{"formula": "Sn adatom on a freestanding 2H-WS2 monolayer", "xc": "r2SCAN+rVV10 + spin-orbit coupling", "remark": "such values missed their lab check", "ε(+/2+) − E_v [eV]": -0.57, "E_c − ε(+/2+) [eV]": 2.28, "position of the +2/+1 defect transition level relative to E_vac [eV]": -6.29, "ε(0/+) − E_v [eV]": 0.63, "E_c − ε(0/+) [eV]": 1.08, "position of the +1/0 defect transition level relative to E_vac [eV]": -5.10}
{"formula": "amorphous InGaZnO4", "case": "O atom (of a hydroxyl; neighbours Ga at 1.87 Å (which has 5 O), In at 2.09 Å (6 O); H at 0.995 Å; 1.0 Å from the defect) at an O vacancy holding two H (charge +2; as one H on metal and a hydroxyl; the missing O was bonded to 2 In, 1 Ga and 1 Zn; nearest metals In at 2.0 Å, Zn at 2.1 Å, Ga at 2.3 Å, In at 2.8 Å and Zn at 3.2 Å)", "xc": "r2SCAN", "remark": "not checked against measurements; a learned potential made the glass; without the cell's charged background, about 0.2 eV higher per unit of positive charge; with the core hole its sign may differ", "O 1s binding energy shift in the initial-state approximation, relative to the O mean in the pristine film [eV]": 0.89, "initial-state O 1s core-level binding energy shift relative to the same atom in the defect-free structure [eV]": 1.47}
{"formula": "zinc-blende GeSi", "sg": "F-43m", "case": "interstitial H, ordered model, charge +1, no free-carrier scattering, 1e20 defects/cm³", "xc": "HSE06 (partly with r2SCAN force constants) + T-matrix and Boltzmann transport", "remark": "the same calculation in r2SCAN missed its lab check on dopants that give free carriers; the real, disordered material conducts heat much less well; rough, as an atom is too loosely held to be harmonic", "κ_ph at 300 K for a 20 nm phonon-boundary scattering length [W m⁻¹ K⁻¹]": 9.26, "κ_ph at 300 K for a 100 nm phonon-boundary scattering length [W m⁻¹ K⁻¹]": 22.1, "κ_ph at 300 K for a 1000 nm phonon-boundary scattering length [W m⁻¹ K⁻¹]": 46.6}
{"formula": "an isolated pair of neutral Rb and Mo atoms", "case": "lowest electronic state found, spin-unrestricted", "xc": "scalar-relativistic r2SCAN", "remark": "spin-contaminated, so the true ground state's may differ", "2M_S at R = 2.8 Å": 5, "2M_S at R = 3 Å": 5}
{"formula": "aqueous-phase deprotonation [Zn(NH3)2(H2O)4]²⁺ → [Zn(NH3)2(OH)(H2O)2]⁺ + H⁺ + H2O", "xc": "ωB97M-V/C-PCM//B3LYP-D4 with no outer waters and a literature proton hydration energy", "remark": "the same calculation in ωB97M-V/SMD missed its lab check", "negative base-10 logarithm of the acid dissociation constant at 25 °C": 5.9}
{"formula": "niobium (Nb)", "sg": "No. 229", "case": "copper in an interstitial position (Cu_i)", "xc": "RPBE on r2SCAN geometries", "remark": "not checked against measurements", "solution energy of Cu relative to bulk Cu [eV]": 2.85}
{"formula": "vanadium disilicide (VSi2)", "sg": "No. 180", "case": "germanium dopant on a silicon site (Ge_Si)", "xc": "r2SCAN", "Ω_rel (supercell size: 243 sites) [Å^3]": 2.9, "nearest defect atom–Si distance [angstrom]": 2.51, "Bader net charge of the germanium atom forming the defect [e]": -0.52}
{"formula": "gadolinium-doped wurtzite AlN (8.33% of cation sites)", "case": "stress-free, one quasi-random Al44Gd4N48 cell", "xc": "HSE06", "remark": "this method missed its lab check; 4f levels left out", "theoretical VBM–CBM gap (counting any defect levels) [eV]": 4.82}
{"formula": "B1 Pd4 Sr1", "sg": "No. 62", "case": "r2SCAN structure, axes b < a < c", "xc": "HSE06 + Boltzmann transport with a constant mean free path", "remark": "not checked against measurements", "transverse orbital magnetoresistance Δρ/ρ at Bλ = 100 T nm (averaged over three axes) [%]": 3.5, "transverse orbital magnetoresistance Δρ/ρ at Bλ = 1000 T nm (averaged over three axes) [%]": 96, "orbital contribution to the longitudinal magnetoresistance at Bλ = 100 T nm, averaged over x, y and z [%]": 1.9, "orbital contribution to the longitudinal magnetoresistance at Bλ = 1000 T nm, averaged over x, y and z [%]": 40}
{"formula": "stack of α-In2Se3 (fourfold side up), α-In2Se3 (fourfold side down) and α-In2Se3 (fourfold side down) (bottom to top) in AcBbA BcCaB CaAbC stacking", "case": "sites lettered from the bottom, anions in capitals", "xc": "LDA", "remark": "not checked against measurements; rough, as the gap is nearly or fully closed", "mean electrostatic potential at the atomic positions in layer 2 referenced to that in layer 1 (bottom layer counted first) [mV]": 144.6, "mean electrostatic potential at the atomic positions in layer 3 referenced to that in layer 2 (bottom layer counted first) [mV]": -898.2}
{"formula": "F impurity in the coherent twin boundary (Σ3 [1-10](111) symmetric tilt) of FCC Cu", "case": "substituting for Cu, 6.02 solute atoms per nm²", "xc": "PBEsol + Landauer transport", "remark": "the same calculation in r2SCAN missed its lab check on pure metals' clean boundaries; the solute hardly binds there; the solute's site lies off the boundary plane; may not be converged", "segregation-induced change in GB specific resistance [fΩ m²]": 1.14, "resistance-area product [fΩ m²]": 1.17, "electron reflection coefficient R (mean) [%]": 56.5, "Landauer conductance per unit area [×10¹⁵ S/m²]": 0.4846}
{"formula": "a-InGaO (In:Ga = 1:1)", "case": "O atom (bonded to 2 In and 2 Ga; 3.14 Å from the defect) at interstitial H (charge +1; as a hydroxyl; nearest metals Ga at 2.5 Å, Ga at 2.6 Å, In at 2.7 Å, In at 3.0 Å and In at 3.0 Å)", "xc": "r2SCAN", "remark": "such values missed their lab check; a learned potential made the glass", "¹⁷O QCC (C_Q) [MHz]": 2.43, "quadrupolar asymmetry parameter η_Q": 0.72}
{"formula": "wurtzite Al0.67Sc0.33N with Mg on 4.17% of the cation sites and Si on 4.17% of the cation sites", "case": "stress-free, one quasi-random Al28Sc16Si2Mg2N48 cell", "xc": "LDA", "remark": "the same calculation in r2SCAN+rVV10 missed its lab check", "high-frequency dielectric constant perpendicular to the c axis": 5.36, "electronic contribution-only relative permittivity ε_∞,33, 3 ∥ c": 5.66}
{"formula": "bare CoSi2(111), ending in a Si-Co-Si trilayer", "case": "surface Si atom (bonded to 3 Co, and to N of the adsorbate; 0.2 Å above the adsorbate-free surface's top heavy atom) beside intact adsorbed SiMe3(NMe2), coverage 0.91 per nm²", "xc": "r2SCAN+rVV10", "minimum Si–Co bond length [angstrom]": 2.29, "largest bond length d(Si–Co) [angstrom]": 2.34, "silicon–nitrogen bond distance to the adsorbate [angstrom]": 2.07}
{"formula": "clean GaN(10-10)", "case": "surface N atom (bonded to 3 Ga, and to Hf of the adsorbate; 0.1 Å above the adsorbate-free surface's top heavy atom; one of 2 alike) beside the adsorbed product of the step HfCl4 → HfCl3* + Cl*, coverage 1.01 per nm²", "xc": "r2SCAN on r2SCAN+rVV10 geometries", "remark": "the product may have lower forms", "atoms-in-molecules (AIM) charge on N in the ground state [e]": -1.61, "final-state Bader charge of N, including the core-hole charge [e]": -1.35, "initial-state N 1s CLS range over like atoms (max − min) [eV]": 0.35}
{"formula": "layer of I adatoms on the Si-terminated (111) surface of C54-phase TiSi2", "case": "1.36 nm² cell", "xc": "rev-vdW-DF2", "remark": "the surface itself rearranges", "surface work function at 6.6 adsorbates/nm² [eV]": 4.91, "adsorbate Bader charge, averaged over the adlayer, at 6.6 adsorbates/nm² [e]": -0.37, "surface work function at 7.3 adsorbates/nm² [eV]": 4.89, "adsorbate Bader charge, averaged over the adlayer, at 7.3 adsorbates/nm² [e]": -0.37}
{"formula": "dissociative ionization of gas-phase AsH2(SH) by electron impact to give AsH(SH)⁺ + H + 2e⁻", "xc": "PBE0-D3(BJ)//ωB97X-D3(BJ)", "remark": "not checked against measurements", "minimum energy thermochemically required for the reaction at 0 K [eV]": 10.88}
{"formula": "intermediate in the aqueous oxidation of the Ge-Ge bond of GeH2(OH)-GeH3 (a cluster model of germanium) by peracetic acid", "case": "3 further explicit waters, etchant at 1 mol/L, multistep oxidation; at this point: adduct", "xc": "B3LYP-D4/C-PCM", "germanium–germanium separation along the bond to the leaving group [angstrom]": 2.437}
{"formula": "a-GaZnO (Ga:Zn = 5:1)", "case": "Ga atom (neighbours O at 1.80, 1.85 and 1.90 Å; H at 1.58 Å; nearest metal Ga at 3.08 Å; 1.58 Å from the defect) at an O vacancy holding one H (charge +1; as H on metal; the missing O was bonded to 3 Ga; nearest metals Ga at 1.8 Å, Ga at 2.0 Å, Ga at 2.0 Å, Zn at 3.2 Å and Ga at 3.4 Å)", "xc": "r2SCAN ΔSCF", "remark": "not checked against measurements; a learned potential made the glass; includes a lasting rearrangement of the glass; without the cell's charged background, about 0.2 eV higher per unit of positive charge", "gallium 2p core-level binding energy minus its mean value in the film without defects [eV]": -0.12}
{"formula": "a-InGaZnO (In:Ga:Zn = 10:1:1)", "case": "In atom (bonded to 5 O at 2.10 to 2.19 Å), defect-free, quenched sample 2", "xc": "LAK on r2SCAN geometries", "remark": "such values missed their lab check, which had only other elements; a learned potential made the glass", "¹¹⁵In quadrupolar coupling constant C_Q [MHz]": 137}
{"formula": "4H-silicon carbide", "case": "tantalum dopant on a silicon site (Ta_Si), on the 2a site with 4 C neighbours at a mean 1.88 Å", "xc": "HSE06", "remark": "a lower state may be missing; a further charge may be stable", "highest stable charge state [e]": 1}
{"formula": "second transition state in the aqueous cleavage of the Si-O bond of Si(OH)2F-OSiH3 (a cluster model of SiO2) by water (helped by H2PO4⁻)", "case": "3 further explicit waters, etchant at 1 mol/L, associative path; at this point: H transfer", "xc": "B3LYP-D4/C-PCM", "Si–O distance to the leaving group [angstrom]": 1.663, "abs(ν_imag) [cm^-1]": 586}
{"formula": "gaseous Rh(NH3)", "case": "name: amminerhodium", "xc": "r2SCAN-D4//ωB97X-D3(BJ)", "electronic spin-state splitting E_quartet − E_doublet [eV]": 0.28}
{"formula": "reaction IrH(PF3)2(g) + e⁻ → IrH(PF3)⁺(g) + PF3(g) + 2e⁻", "xc": "ωB97M-V//ωB97X-D3(BJ)", "remark": "not checked against measurements", "minimum energy thermochemically required for the reaction at 0 K [eV]": 9.78}